First-principles data

[r2SCAN meta-GGA] cubic dimagnesium stannide: E_f = -0.24 eV/atom; vs experimental value: formation enthalpy = -80.6 kJ/mol
[r2SCAN+D3(BJ)] trigonal SnHfS4 (P3m1), neutral S-site vacancy (VS) (site 1 of 4), 24-atom cell, μi = μi(pure element): E_form = 2.13 eV
[r2SCAN meta-GGA] trigonal TiHf2C3(10-10) (P-3m1), 5.5 Å thick film: mean nearest-neighbour distance = 2.069 Å, vertical distance between the film's topmost and bottommost nuclei = 4.162 Å, minimum atomic pair distance r_min = 1.984 Å
[HSE06 hybrid DFT] orthorhombic Ge2N2O (Cmc2_1): computed maximum bandgap in the neighbourhood of the Fermi energy = 3.971 eV, computed E_LUMO − E_HOMO = 3.971 eV
[DFT (PBE)] zinc-blende ZnSe (F-43m), Au incorporated on the Zn sublattice (AuZn), 1 in every 16 substituted: energy of substitution = 2.19 eV
[DFT-LDA] α-cristobalite SiO2 (P41212): computed maximum bandgap in the neighbourhood of the Fermi energy = 6.980 eV, computed E_LUMO − E_HOMO = 6.980 eV; vs experimental value: SiO2 (phase not stated): band gap = 9.0 eV (300 K)
[PBE+D3(BJ)] Sn4Se5S3 (Cm), sheet, 2 layers: cleavage energy = 0.37 J m-2
[DFT (PBEsol)] hexagonal Cu5Ca (P6/mmm), neutral Cu-on-Ca antisite defect (CuCa), 36-atom host supercell: density of electronic states g(E) within roughly 0.4 eV on either side of the Fermi level = 0.381 states/eV per atom
[r2SCAN meta-GGA] TaNbP2 (Imm2), (100) surface, 8.3 Å film: workfunction = 4.72 eV
[HSE03] monoclinic Al3ScO6 (Cm), neutral Al-site vacancy (VAl) (site 2 of 3), 30-atom host supercell: computed maximum bandgap in the neighbourhood of the Fermi energy = 4.181 eV, computed E_LUMO − E_HOMO = 0.574 eV, net spin magnetisation per cell = 3 μ_B, largest on-site spin moment = 0.760 μ_B
[DFT (PBEsol)] orthorhombic NiPdSi2(100) (Pmn2_1), 10.2 Å thick film: density of electronic states g(E) within roughly 0.2 eV on either side of the Fermi level = 0.366 states/eV per atom
[DFT (PBE)] TiWN2 (P-6m2), (11-20) surface, 5.7 Å film: density of electronic states g(E) within roughly 0.2 eV on either side of the Fermi level = 0.762 states/eV per atom
[DFT (PBEsol)] HgS (mercury(II) sulfide), (110) thin film, about 10 Å thick, with tellurium in place of the outermost sulfur: E_vac − E_VBM = 4.61 eV
[r2SCAN meta-GGA] hexagonal W2CSi(11-20) (P-6m2), 5.9 Å thick film: density of electronic states g(E) within roughly 0.2 eV on either side of the Fermi level = 0.455 states/eV per atom
[r2SCAN+rVV10] monoclinic Ge3Sb2Se6 (Cm), Si incorporated on the Sb sublattice (SiSb) (site 1 of 2), 1 in every 6 substituted: energy of substitution = 0.10 eV
[vdW-DF-C09] trigonal ordered InSe0.5S0.5 (P3m1): electron effective mass m* = 0.09 m₀
[PET-OMAD-S (machine-learned potential)] orthorhombic GaIn2P3 (Imm2): cell volume per atom = 23.5 Å³ per atom
[WC] tetragonal Au2Pd(001) (I4/mmm), 18.1 Å thick film (remark: doubtful: the k-mesh, or the interpolation on it, may be too coarse): density of electronic states g(E) within roughly 0.2 eV on either side of the Fermi level = 0.407 states/eV per atom
[r2SCAN meta-GGA] monoclinic SnSi4GeC6 (Cm): cell volume per atom = 11.5 Å³ per atom
[PW91] In, (110) film, about 13 Å thick, with W for the outermost In: workfunction = 5.13 eV
[SCAN] hexagonal AuCaAs (P6_3/mmc), neutral As-site vacancy (VAs), 24-atom host supercell (remark: doubtful: the moment doesn't fit the electron count, so bands are partly filled on this k-mesh): net spin magnetisation per cell = 0.501 μ_B, largest on-site spin moment = 0.028 μ_B
[DFT (PBE)] tetragonal Co2RhRu(110) (P4/mmm), 3.7 Å thick film: net magnetic moment μ = 1.04 μB per atom
[DFT (PBE)] monoclinic Ti6CN5(100) (C2/m), 4.5 Å thick film: computed Eg = 0.00 eV
[DFT (PBE)] Ni (nickel), (001) thin film, about 9 Å thick, with palladium in place of the outermost nickel: density of electronic states g(E) within roughly 0.2 eV on either side of the Fermi level = 1.493 states/eV per atom, spin polarisation in the vicinity of the Fermi level = -65.78 %, largest on-site spin moment = 0.795 μ_B